c-In2O3, O-Si pair (O_i–Si_In), charge -1, C1 symmetry by RPBE at r2SCAN's lattice (remark: further local modes may be missing) => ⟨d(Si–O)⟩ over 4 O neighbors of the defect Si 1.654 Å
zinc-blende SiGe [F-43m], Sn on Ge's site next to interstitial H, an ordered alloy, charge 0, spin 1/2, about C3v symmetry, nucleus: Si with 4 Ge at 2.40 to 2.41 Å and 1 H at 2.53 Å, 5.93 Å from the atom with the most spin, mean of 3 alike by r2SCAN on HSE06 geometries (remark: this charge is never the stable one; sensitive to the k-mesh) => ∫(ρ↑ − ρ↓) dV over the atom's Voronoi cell 0.023 electrons
interstitial O near the interfaces of HfO2 over SiO2 on Si(110), 0.7 Å into the amorphous SiO2 from interface 1, the upper (110) face of Si against SiO2, bonded to 2 Si at charge 0, bonded to 2 Si at charge -2 by r2SCAN (remark: one site in one model; its rebonding leaves an atom further out short of a bond; the defect moves or rebonds away from this site; its depth differs with its charge; the same calculation in HSE06 missed its lab check) => effective correlation energy U_eff at charge state -1 -2.80 eV
otherwise H-covered Si(001)-2×1, reaction GeCl3* + H* → GeCl2* + HCl(g) (elimination from an adsorbed fragment; the group's Cl leaves with the other site's H) at the two atoms of one dimer (Si-GeCl3 and Si-H), 2.36 nm² cell by r2SCAN+rVV10 (remark: its k-points omit Γ, so the gap may be too wide; the path's product lies well above the lowest) => highest occupied level of the slab relative to the vacuum level after the reaction and removal of any gaseous product -5.14 eV, slab LUMO energy relative to vacuum after the reaction step (any gaseous product removed) -4.43 eV
C dangling bond (backed by three C, a C on a Si site of the top layer) with added NH2 near the interface of SiO2 on the polar faces of 4H-SiC (model 4), 1.1 Å into the 4H-SiC from interface 1, the Si face, (0001), of 4H-SiC against SiO2 by HISS (remark: one site in one model; the site was built around H, so may be tight; a lower structure may be missing; its depth differs with its charge; not checked against measurements) => BE relative to a free NH2 radical (positive = bound), charge state 0 initial and final 3.26 eV, binding energy (positive if bound) relative to a free NH2 radical (Fermi level at mid-gap of 4H-SiC) 3.26 eV, binding energy (positive if bound) relative to a free NH2 radical (Fermi level at the CBM of 4H-SiC) 3.26 eV
MoOCl4(a) → MoOCl3(a) + Cl(a) on the Mo(321) surface with a preadsorbed silicon density of 5.4 atoms/nm², 1.11 nm² cell by RPBE//rev-vdW-DF2 (remark: it may split as it lands; further bonds break past the saddle) => activation energy (Ea) relative to the adsorbed reactant state 0.18 eV
HfO2 (hafnium oxide) [No. 29], Y-Sr pair (Y_Hf–Sr_Hf), charge 0, spin 1/2, about C1 symmetry, nucleus: O with 3 Hf at 2.06 to 2.22 Å and 1 O at 2.33 Å, 2.33 Å from the atom with the most spin by PBEsol on HSE06 geometries (remark: a lower, rearranged state exists; the electron may be partly the host's own) => isotropic part of the ¹⁷O hyperfine tensor -27.0 MHz, anisotropic part b of the ¹⁷O hyperfine interaction (A∥ = a_iso + 2b) -41.1 MHz, quadrupolar coupling constant χ of oxygen-17 -3.58 MHz, ∫(ρ↑ − ρ↓) dV over the atom's Voronoi cell 0.263 electrons
decomposition of surface-bound CH3CHCH2 to surface-bound CH2CHCH2 and hydrogen adatom on Ir(100) by RPBE//rev-vdW-DF2 (remark: not checked against measurements) => ΔEr (each adsorbed species calculated separately) -0.37 eV
AlN (aluminum nitride) [No. 186], C substituting for Al at an a-type threading edge dislocation (TED), Burgers vector 1/3⟨11-20⟩, line along [0001], glide plane (1-100), core structure: 4 ring, one defect per 10.0 Å of line by r2SCAN (remark: not checked against measurements) => ε(+1/0) − E_VBM,bulk at the core 2.91 eV, charge transition level ε(+1/0) in the bulk, relative to the VBM 3.25 eV, charge transition level ε(0/-1) in the bulk, relative to the VBM 3.44 eV
adsorbed Al(C2H5)3Cl on Al/Ru-terminated RuAl(110) by r2SCAN+rVV10//rev-vdW-DF2 (remark: the same calculation in rev-vdW-DF2 missed its lab check; a bond is so stretched that an adsorbate may be little more than its pieces; some starts fell apart, so it may be short-lived; the slab's lower magnetic state isn't used) => energy of formation from Al(s), CH4(g), HCl(g) and H2(g) 1.61 eV
gaseous P(SMe)3, name: tris(methanethiolato)phosphine by G0W0@ωB97X-D3(BJ)//ωB97X-D3(BJ) (remark: not checked against measurements) => binding energy of the occupied level numbered 12 from the HOMO, degenerate sets counted once 20.3 eV, binding energy of the occupied level numbered 13 from the HOMO, degenerate sets counted once 22.0 eV, binding energy of the occupied level numbered 14 from the HOMO, degenerate sets counted once 24.2 eV, binding energy of the occupied level numbered 15 from the HOMO, degenerate sets counted once 25.0 eV
low quartz (SiO2), Hf-F pair (Hf_Si–F_O), charge 0, spin 1/2, about C1 symmetry, nucleus: Hf with 3 O at 1.91 to 1.92 Å and 1 F at 1.99 Å, part of the defect, 2.94 Å from the atom with the most spin by PBEsol on HSE06 geometries (remark: this charge is never the stable one) => ∫(ρ↑ − ρ↓) dV over the atom's Voronoi cell 0.149 electrons